DFT results

Formula & Symmetry & Case & Method & Remark & Result \\
\hline
TaC & F-43m & (110) surface, 10.2 Å film & GGA-PBEsol & - & density of states within about 0.2 eV of the Fermi level 0.418 states/eV per atom \\
Pd$_3$Ti$_2$ & Cmcm & - & GGA-PBEsol & - & density of states within about 0.2 eV of the Fermi level 0.827 states/eV per atom \\
ReMoS$_4$ & Pm & - & r²SCAN+rVV10 & - & density of states within about 0.2 eV of the Fermi level 0.449 states/eV per atom \\
Al$_2$Ni$_2$CoTi & P3m1 & - & GGA-PBE & - & density of states within about 0.2 eV of the Fermi level 0.803 states/eV per atom \\
In4O3Te3 & Cm & - & GGA-PBEsol & - & density of states within about 0.2 eV of the Fermi level 0.030 states/eV per atom \\
NbW & - & (100) slab, approx. thickness 10 Å, Re instead of the outermost Nb & optB88-vdW & - & density of states within about 0.2 eV of the Fermi level 1.131 states/eV per atom \\
MoAlNb & P3m1 & (11$\bar{2}$0)-oriented surface, thickness t = 6.8 Å & GGA-PBEsol & - & density of states within about 0.2 eV of the Fermi level 0.831 states/eV per atom \\
In & Fm-3m & (001) surface, 7.0 Å film & GGA-PBE & doubtful & density of states within about 0.2 eV of the Fermi level 0.381 states/eV per atom \\
W$_2$TaGe$_2$Si$_4$ & Cm & (010)-oriented surface, thickness t = 4.6 Å & r²SCAN & - & density of states within about 0.2 eV of the Fermi level 0.514 states/eV per atom \\
AlAg & P$\bar{6}$m2 & (11$\bar{2}$0)-oriented surface, thickness t = 7.3 Å & GGA-PBE & doubtful & density of states within about 0.2 eV of the Fermi level 0.295 states/eV per atom \\
Si$_2$CGe & P6$_3$mc & - & PBE+D3(BJ) & - & density of states within about 0.2 eV of the Fermi level 0.230 states/eV per atom \\
NiCoSi$_4$ & Pmmn & (100)-oriented surface, thickness t = 3.8 Å & r²SCAN & - & density of states within about 0.2 eV of the Fermi level 0.385 states/eV per atom \\
Ru2IrNi2Al5 & P4mm & (110) surface, 6.3 Å film & GGA-PBEsol & - & density of states within about 0.2 eV of the Fermi level 0.618 states/eV per atom \\
Ge$_3$C & R3m & - & GGA-PBE & - & density of states within about 0.2 eV of the Fermi level 0.153 states/eV per atom \\
ordered Sn$_{0.5}$Ge$_{0.5}$ & P6$_3$mc & - & r²SCAN & doubtful & density of states within about 0.2 eV of the Fermi level 0.013 states/eV per atom \\
AgAu$_4$ & Immm & (001)-oriented surface, thickness t = 14.7 Å & GGA-PBEsol & - & density of states within about 0.2 eV of the Fermi level 0.286 states/eV per atom \\
Sr$_2$N & R$\bar{3}$m & (11$\bar{2}$0)-oriented surface, thickness t = 3.8 Å & LDA & doubtful & density of states within about 0.2 eV of the Fermi level 0.231 states/eV per atom \\
InGa2Sb2Bi & P3m1 & - & GGA-PBE & doubtful & density of states within about 0.2 eV of the Fermi level 0.033 states/eV per atom \\
Au$_2$Sc & I4/mmm & (100)-oriented surface, thickness t = 7.0 Å & r²SCAN & - & density of states within about 0.2 eV of the Fermi level 0.478 states/eV per atom \\
ZrGe$_2$ & Cmcm & (001)-oriented surface, thickness t = 5.7 Å & GGA-PBE & doubtful & density of states within about 0.2 eV of the Fermi level 0.507 states/eV per atom \\
CoPt3Ni2 & P4/mmm & - & GGA-PBEsol & - & density of states within about 0.2 eV of the Fermi level 1.352 states/eV per atom; spin polarisation near the Fermi level -48.72 %; shear modulus (Hill average) 111.7 GPa; Young's modulus (Hill average) 292.0 GPa; elastic constant C11 444.1 GPa; elastic constant C12 139.2 GPa \\
hexagonal ThPd$_{2}$H$_{2}$(11$\bar{2}$0) & P6/mmm & 6.9 Å thick film & r²SCAN & - & density of states within about 0.2 eV of the Fermi level 0.519 states/eV per atom \\
Fe & - & (110) slab, approx. thickness 11 Å, Ir instead of the outermost Fe & r²SCAN & doubtful & density of states within about 0.2 eV of the Fermi level 0.925 states/eV per atom; largest spin moment on one atom 2.597 μB \\
MnCrP$_2$S$_6$ & C2 & - & LDA & - & density of states within about 0.2 eV of the Fermi level 0.265 states/eV per atom; spin polarisation near the Fermi level -37.10 %; largest spin moment on one atom 4.270 μB \\
β-Sn & I4$_1$/amd & (001)-oriented surface, thickness t = 6.3 Å & r²SCAN & doubtful & density of states within about 0.2 eV of the Fermi level 0.549 states/eV per atom \\
Ga$_2$InTl$_3$C$_3$ & P$\bar{6}$2m & (10$\bar{1}$0)-oriented surface, thickness t = 10.7 Å & GGA-PBEsol & - & density of states within about 0.2 eV of the Fermi level 0.207 states/eV per atom \\
Pt2NiTe3 & - & (100) film, about 8 Å thick (on the ordered crystal's own axes), with Se for the outermost Te & GGA-PBEsol & - & density of states within about 0.2 eV of the Fermi level 0.449 states/eV per atom \\
CrW$_2$NbP$_2$ & P4mm & (110)-oriented surface, thickness t = 6.8 Å & GGA-PBE & doubtful & density of states within about 0.2 eV of the Fermi level 0.619 states/eV per atom \\
TiHfGe$_2$Si$_2$ & C2 & (100)-oriented surface, thickness t = 4.4 Å & GGA-PBE & - & density of states within about 0.2 eV of the Fermi level 0.700 states/eV per atom \\
MnPdTe2 & P-3m1 & - & LDA & - & density of states within about 0.2 eV of the Fermi level 0.656 states/eV per atom; spin polarisation near the Fermi level -6.91 %; largest spin moment on one atom 3.287 μB \\
FeCoPd2 & Pmmm & (110) surface, 8.8 Å film & PW91 & - & density of states within about 0.2 eV of the Fermi level 0.958 states/eV per atom; spin polarisation near the Fermi level -73.30 %; largest spin moment on one atom 3.212 μB \\
FeCo & Cmmm & (010)-oriented surface, thickness t = 11.9 Å & GGA-PBEsol & - & density of states within about 0.2 eV of the Fermi level 0.989 states/eV per atom; spin polarisation near the Fermi level -62.05 %; largest spin moment on one atom 2.777 μB \\